First-principles data

Calculations on In substituting for Cd (site 1 of 4) in Cd6S5Se (R3) (1 in 12) with DFT (PBEsol) (remark: doubtful) yield a ΔE_sub of 0.94 eV. With PET-OMat-S (machine-learned potential), we obtain for Hg8S6TeSe (Pm) a maximum zone-centre phonon frequency ω_max of the modelled cell of 251.7 1/cm and a ΔH_mix relative to Hg4S3Se (Pmn21) and Hg4S3Te (Pmn21) of 1.436 meV per atom. Calculations on a neutral K vacancy in KHfO3 (C2/m) (40-atom cell) with rev-vdW-DF2 yield a total magnetic moment per cell of 0.998 Bohr magnetons and a largest on-site spin moment of 0.180 Bohr magnetons. With r2SCAN meta-GGA, we obtain for the (11-20) surface of IrPd2Sn4 (R-3m) (10.5 Å film) a work function Φ of 4.62 eV. Calculations on the (100) surface of Fe2Ir (C2/m) (8.3 Å film) with r2SCAN meta-GGA yield a net magnetic moment μ of 2.34 Bohr magnetons per atom. Calculations on Au2SnBi (Pmmn) with HISS+SOC yield a density of states within about 0.2 eV of the Fermi energy of 0.344 states/eV per atom. Calculations on rhombohedral Pd2AuSn4 (R-3m, no. 166) with rev-vdW-DF2 yield a density of states within about 0.4 eV of the Fermi energy of 0.353 states/eV per atom. Calculations on a Sb atom occupying a Fe lattice site (Sb(Fe)) in B2 CoFe (Pm-3m, no. 221) (1 out of 16) with r2SCAN meta-GGA yield a density of states within about 0.4 eV of the Fermi energy of 0.448 states/eV per atom, a spin polarisation in the vicinity of the Fermi level of -40.47 %, a total magnetic moment per cell of 74.11 Bohr magnetons and a largest on-site spin moment of 3.137 Bohr magnetons.